First-principles data

compound & symmetry & method & volumetric mass density [g/cm^3] & formation energy ΔE_cp relative to the most competing phases [meV/atom] & cohesive energy of the solid [eV/atom] & DOS(E_F) [per eV per atom] \\
\hline
Rb8In27Sb19 & C2 & r2SCAN+rVV10 & 5.43 & 13 & 2.73 & 0.05 \\